Calculated properties

We ran GGA-PBEsol on Sn2AsTe (R3m, no. 160) and found that its bulk modulus B0 is 46 GPa.

We ran HSE on Zr_Ta (8-fold site) in TaMo (I4/mmm, no. 139) (site fraction 1/16) and found that its substitution energy E_sub is 0.77 eV.

When SrCaAuAg (F-43m, no. 216) is calculated with MACE-MPA-0 (machine-learned potential), the isotropic aggregate VP is 2.782 km/s, the shear sound speed (polycrystalline) is 1.441 km/s and the ΘD (elastic) is 159.4 K.

When a (010) slab of ordered K0.5Na0.5C (Pnma, no. 62) (13.6-Å-thick slab) is calculated with HSE, the ionisation energy is 5.42 eV.

We ran optB86b-vdW on Ta3IrRu3Al (I4mm, no. 107) (remark: doubtful: it includes the strain energy of another functional's geometry) and found that its formation enthalpy is -0.49 eV atom⁻¹.

We ran HSE06+D3 on a two-dimensional (2D) nanosheet of InRhF6 (C2/m, no. 12) (3-layer) and found that its calculated bandgap energy is 3.95 eV.

When neutral Co_Pd in Co3Pd (P4/mmm, no. 123) (supercell of 32 atoms, under palladium-rich conditions) is calculated with r2SCAN+rVV10, the formation enthalpy is 0.01 eV.

We ran r2SCAN+SOC on Pd3S (Cmcm, no. 63) and found that its DOS within ~0.4 eV of EF is 0.504 states/eV per atom.